the gas-phase ligand exchange MgCp2 + Al(CH3)3 → Mg(CH3)Cp + Al(CH3)2Cp was studied in collision-limit rate theory on ωB97M-V//ωB97X-D3(BJ) (remark: not checked against measurements; no saddle was found, and the real rate may be far lower; one step's saddle wasn't found in DFT), where its upper bound on log10(reaction probability per collision) at 100 °C (high-pressure limit) equals -9.6, its upper bound on log10(reaction probability per collision) at 200 °C (high-pressure limit) equals -7.4, its upper bound on log10(reaction probability per collision) at 300 °C (high-pressure limit) equals -5.9 and its upper bound on log10(reaction probability per collision) at 400 °C (high-pressure limit) equals -4.9.
the gas-phase ligand exchange Hf(CH3O)4 + GeH4 → HfH(CH3O)3 + GeH3OCH3 was studied in collision-limit rate theory on ωB97M-V//ωB97X-D3(BJ) (remark: not checked against measurements; no saddle was found, and the real rate may be far lower), where its upper bound on log10(reaction probability per collision) at 100 °C (high-pressure limit) equals -17.6, its upper bound on log10(reaction probability per collision) at 200 °C (high-pressure limit) equals -13.3, its upper bound on log10(reaction probability per collision) at 300 °C (high-pressure limit) equals -10.6 and its upper bound on log10(reaction probability per collision) at 400 °C (high-pressure limit) equals -8.6.
Within collision-limit rate theory on ωB97M-V//ωB97X-D3(BJ), the ligand redistribution TiH3Br(g) + SiH4(g) → TiH4(g) + SiH3Br(g) (remark: not checked against measurements; no saddle was found, and the real rate may be far lower) is found to have an upper bound on log10(reaction probability per collision) at 100 °C (high-pressure limit) of -17.2, an upper bound on log10(reaction probability per collision) at 200 °C (high-pressure limit) of -13.6, an upper bound on log10(reaction probability per collision) at 300 °C (high-pressure limit) of -11.3 and an upper bound on log10(reaction probability per collision) at 400 °C (high-pressure limit) of -9.6.
Within collision-limit rate theory on ωB97M-V//ωB97X-D3(BJ), the ligand redistribution TiH3I(g) + AlH3(g) → TiH4(g) + AlH2I(g) (remark: not checked against measurements; no saddle was found, and the real rate may be far lower; the pair may be trapped as a complex) is found to have an upper bound on log10(reaction probability per collision) at 100 °C (high-pressure limit) of -5.7, an upper bound on log10(reaction probability per collision) at 200 °C (high-pressure limit) of -4.6, an upper bound on log10(reaction probability per collision) at 300 °C (high-pressure limit) of -3.8 and an upper bound on log10(reaction probability per collision) at 400 °C (high-pressure limit) of -3.3.
the gas-phase protolysis ScCp2Cl + HBr → ScCp2Br + HCl was studied in collision-limit rate theory on ωB97M-V//ωB97X-D3(BJ) (remark: this method missed its lab check on rates; no saddle was found, and the real rate may be far lower), where its upper bound on log10(reaction probability per collision) at 100 °C (high-pressure limit) equals -0.2, its upper bound on log10(reaction probability per collision) at 200 °C (high-pressure limit) equals -0.2, its upper bound on log10(reaction probability per collision) at 300 °C (high-pressure limit) equals -0.3 and its upper bound on log10(reaction probability per collision) at 400 °C (high-pressure limit) equals -0.3.
Within collision-limit rate theory on ωB97M-V//ωB97X-D3(BJ), the gas-phase reaction CuCl + CH3CH2OH → Cu(CH3CH2O) + HCl (remark: this method missed its lab check on rates; no saddle was found, and the real rate may be far lower; the pair may be trapped as a complex) is found to have an upper bound on log10(reaction probability per collision) at 100 °C (high-pressure limit) of -17.7, an upper bound on log10(reaction probability per collision) at 200 °C (high-pressure limit) of -14.0, an upper bound on log10(reaction probability per collision) at 300 °C (high-pressure limit) of -11.5 and an upper bound on log10(reaction probability per collision) at 400 °C (high-pressure limit) of -9.9.
Within collision-limit rate theory on ωB97M-V//ωB97X-D3(BJ), the gas-phase protolysis Rh(acac)(cod) + (CH3)3CNH2 → Rh((CH3)3CNH)(cod) + Hacac (Hacac: acetylacetone (enol), acac: acetylacetonate, cod: 1,5-cyclooctadiene) (remark: this method missed its lab check on rates; no saddle was found, and the real rate may be far lower) is found to have an upper bound on log10(reaction probability per collision) at 100 °C (high-pressure limit) of -21.2, an upper bound on log10(reaction probability per collision) at 200 °C (high-pressure limit) of -16.6, an upper bound on log10(reaction probability per collision) at 300 °C (high-pressure limit) of -13.6 and an upper bound on log10(reaction probability per collision) at 400 °C (high-pressure limit) of -11.6.
the ligand redistribution CuI(g) + SiH2Cl2(g) → CuH(g) + SiHCl2I(g) was studied in collision-limit rate theory on ωB97M-V//ωB97X-D3(BJ) (remark: not checked against measurements; no saddle was found, and the real rate may be far lower; a second search found a slower path, over a saddle), where its upper bound on log10(reaction probability per collision) at 100 °C (high-pressure limit) equals -12.5, its upper bound on log10(reaction probability per collision) at 200 °C (high-pressure limit) equals -9.8, its upper bound on log10(reaction probability per collision) at 300 °C (high-pressure limit) equals -8.1 and its upper bound on log10(reaction probability per collision) at 400 °C (high-pressure limit) equals -6.9.